First-principles data

r2SCAN+rVV10 run on rhombohedral Bi2Se3 [R-3m], Ir dopant on a Bi site finished: distance from the Ir atom to its nearest neighbour, Se (charge +1) = 2.51 Å, displacement of the Ir atom from the lattice site (charge +1) = 0.31 Å, distance from the Ir atom to its nearest neighbour, Se (charge 0) = 2.53 Å, displacement of the Ir atom from the lattice site (charge 0) = 0.32 Å
DD-RSH-CAM run on monoclinic arsenic triselenide [C2/m, No. 12], Ir dopant on an As site (Ir(As)), 4i Wyckoff site, 6 Se neighbours, mean distance 2.68 Å (remark: this charge state isn't settled) finished: distance from the Ir atom to its nearest neighbour, Se (charge 0) = 2.46 Å, displacement of the Ir atom from the lattice site (charge 0) = 0.19 Å, distance from the Ir atom to its nearest neighbour, Se (charge -2) = 2.47 Å, displacement of the Ir atom from the lattice site (charge -2) = 0.25 Å